Calculated properties

binary-encounter-Bethe (BEB) theory on Hartree-Fock orbitals with an ωB97M-V threshold run on gaseous GeF(OH), name: fluoro(hydroxo)germanium (remark: not checked against measurements) finished: k_iz (Maxwellian, T_e = 2 eV) = 7e-17 m³/s, k_iz (Maxwellian, T_e = 3 eV) = 6.9e-16 m³/s, k_iz (Maxwellian, T_e = 5 eV) = 5.3e-15 m³/s, k_iz (Maxwellian, T_e = 10 eV) = 3.2e-14 m³/s
r2SCAN-D4//ωB97X-D3(BJ) run on fragmentation of gaseous C(OH) into C⁻ and OH upon electron attachment (remark: not checked against measurements) finished: thermodynamic threshold energy at 0 K = 4.07 eV
HSE06 on r2SCAN geometries run on interstitial Rh atom in amorphous hydrogenated silicon carbonitride, a-SiCN:H, containing 39 at.% H, q = +3, E_F = E_g/2 above the VBM, average of the lowest-energy sites of all cells (remark: not checked against measurements; the glass is a bond-switching model) finished: solution energy relative to a free Rh atom = 1.94 eV
PBEsol at r2SCAN's lattice run on zinc-blende SiGe, boron substituting for germanium, an ordered alloy, charge -1, Td symmetry, local vibrational mode: the highest of 2, 3-fold degenerate finished: ω_harm (64-site cell, 1 k-point) = 603 cm^-1